compound	space group	theory	volume [Å³ per atom]
InAl2P2As	P3m1	GGA-PBEsol	23